First-principles data

amorphous As2Se3, reaction Se-Se + HCl → Se-Cl + H-Se of one molecule with one Se-Se bond, at one 2.36 Å bond picked for a low transition state, with the attacked Se bonded to 1 Se and 1 As, and the leaving Se to 1 Se and 1 As at an angle of 99° to the bond, at the transition state by r²SCAN+rVV10 (remark: a learned potential made the glass; other bonds change too; the highest of 2 saddles; a higher saddle may lie on the way) → atoms-in-molecules (AIM) charge on the Se undergoing attack -0.12 e, Bader charge of the leaving selenium 0.03 e, Bader effective charge of the Cl atom originating from the molecule -0.66 e, AIM charge on the hydrogen atom being transferred 0.01 e